HfZrO4 [Pc], (N(O)–N(O)) defect complex, polar orthorhombic phase, Hf and Zr in alternate (001) planes, charge +1, spin 1/2, on the O site with 1 Hf and 2 Zr at a mean 2.11 Å and the O site with 1 Hf and 2 Zr at a mean 2.11 Å, about C1 symmetry, nucleus: O with 2 Hf at 2.13 to 2.25 Å and 2 Zr at 2.13 to 2.26 Å, 3.13 Å from the atom with the most spin by r2SCAN on HSE06 geometries → quadrupolar coupling constant χ of oxygen-17 -0.88 MHz, spin density integrated over the atom's Voronoi cell 0.008 electrons
interstitial-type O defect near the boundary of non-crystalline HfO2 on non-crystalline InGaZnO4, 0.0 Å into the amorphous HfO2 from interface 1, bonded to 2 O at charge +2, bonded to 1 Ga + 1 Hf + 1 Zn at charge -2 by HSE (remark: one site in one model; the defect moves or rebonds away from this site; this method missed its lab check) → isotropic O-17 hyperfine coupling constant of the atom with the largest spin density, charge state -1 -88.1 MHz
amorphous InGaZnO_x (In/Ga/Zn molar ratio 4/1/1), O atom (bonded to 3 In and 1 Ga at 1.87 to 2.45 Å), defect-free, quenched sample 7 by HSE06 on r2SCAN geometries (remark: such values missed their lab check; a learned potential made the glass) → NQCC C_Q for ¹⁷O 3.34 MHz
zinc-blende GaSb [F-43m], vacancy of Sb, net spin 1 μB at charge 0 and 0 μB at charge -1 by HISS (remark: one charge is never the lowest (negative U); the same atoms are lower as another defect; one vibration describes it poorly; from an extrapolated curve; such values missed their lab check) → Huang–Rhys factor in charge state 0, starting from the geometry of charge state -1 81
amorphous In-Ga-O with In:Ga = 1:5, Ga atom (bonded to 5 O; 3.98 Å from the defect) at interstitial H (charge -1; as H on metal; nearest metals Ga at 1.5 Å, Ga at 2.7 Å, Ga at 2.9 Å, In at 3.2 Å and Ga at 3.3 Å) by r²SCAN (remark: not checked against measurements; a learned potential made the glass; usually not the lowest form at this charge; includes a lasting rearrangement of the glass; without the cell's charged background, about 0.2 eV higher per unit of positive charge; with the core hole its sign may differ) → Ga 1s binding energy shift without final-state effects, relative to the Ga average in the defect-free film -0.34 eV, initial-state Ga 1s core-level binding energy shift relative to the same atom in the defect-free structure -0.02 eV
amorphous Ga-Zn-O with Ga:Zn = 1:1, O atom (bonded to 2 Ga and 1 Zn; 3.74 Å from the defect) at an O vacancy (charge 0; the missing O was bonded to 1 Ga and 2 Zn; nearest metals Ga at 1.4 Å, Zn at 1.5 Å, Zn at 1.8 Å, Ga at 3.3 Å and Ga at 3.4 Å) by r²SCAN (remark: such values missed their lab check; a learned potential made the glass) → NQCC C_Q for ¹⁷O 5.26 MHz, electric-field-gradient (EFG) asymmetry η 0.33
amorphous InGaZnO_x (In/Ga/Zn molar ratio 1/3/6), O atom (neighbours Ga at 1.89 Å (which has 4 O), Zn at 1.93 Å (4 O), In at 2.07 Å (6 O)), defect-free, quenched sample 5, 1 eV broadening, energy scale calibrated to ZnO's measured peak by LAK with a full core hole on r2SCAN geometries (remark: such values missed their lab check; a learned potential made the glass) → leading-edge position of the O K-edge XAS at σ_abs = 0.25 Mb 531.97 eV, center of gravity of the O K-edge absorption from 528 to 548 eV 538.61 eV, oxygen K-edge absorption peak energy (1st of 4 peaks) 533.7 eV, absorption peak position E_peak at the O K edge (peak 2 of 4) 535.7 eV, energy position of peak 3 of 4 in the O K-edge absorption spectrum 538.1 eV, O K-edge NEXAFS peak position (4th of 4) 541.3 eV
reaction MoF5* + H* → MoF4* + HF* on Si-terminated Mo3Si(110) precovered with 14.8 H per nm², 1.35 nm² cell by optB88-vdW//rev-vdW-DF2 (remark: the same calculation in rev-vdW-DF2 missed its lab check on clean surfaces' barriers; the layer rearranges into a higher form than its reference, and a lower one may exist; it may split as it lands; only an estimate, as no saddle converged) → activation energy E_a (reference: reactants adsorbed separately) 2.20 eV
amorphous InGaZnO_x (In/Ga/Zn molar ratio 1/4/1), Zn atom (bonded to 5 O at 2.00 to 2.31 Å), defect-free, quenched sample 3 by r²SCAN (remark: such values missed their lab check; a learned potential made the glass) → C_Q (e²qQ/h) of ⁶⁷Zn 27.0 MHz, electric-field-gradient (EFG) asymmetry η 0.40
shorted thin-film capacitor of wurtzite-structured Al0.67Sc0.33N(0001) with Ti-terminated TiN(111) as top and bottom electrodes, 8 cation planes thick, ordered alloy with zigzag chains of the rarer cation, rock-salt TiN strained to fit the film, abrupt single-domain model, polarized from bottom to top, with one added H atom in the layer of cation plane 4 from the bottom, one per 55 Å², neutral cell, planes counted from the interface that the polarization points away from by r2SCAN+rVV10 (remark: not checked against measurements; the electrode is strained by up to 5.6%) → mean cation Bader charge q_Bader in cation plane 1 2.14 e, mean cation Bader charge q_Bader in cation plane 2 2.22 e, mean cation Bader charge q_Bader in cation plane 3 2.23 e, mean cation Bader charge q_Bader in cation plane 4 2.23 e, mean cation Bader charge q_Bader in cation plane 5 2.22 e, mean cation Bader charge q_Bader in cation plane 6 2.22 e
F on O's site in amorphous InGaZnO4 of low density (5.24 g/cm³), at an O site originally bonded to Ga at 1.91 Å, Zn at 1.95 Å, In at 2.17 Å by r²SCAN (remark: a learned potential made the glass; not checked against measurements; one site in one model) → Fermi level, counted upwards from the conduction band minimum, at which the ion takes two electrons and parts into a neutral O vacancy and a distant ion (charge +1) 0.48 eV
bare TiN(100), Cl atom (in Cl4W; bonded to W, and to Ti of the surface; one of 4 alike) of reacted WCl6 (split into Cl4W (on N and Ti) and 2 × Cl (on Ti)), coverage 0.86 per nm² by RPBE ΔSCF on r2SCAN+rVV10 geometries (remark: its lab check passed, but had no case like this; other products may be lower) → Cl 2p3/2 BE (vs. E_F, one-point calibration to experiment) 199.13 eV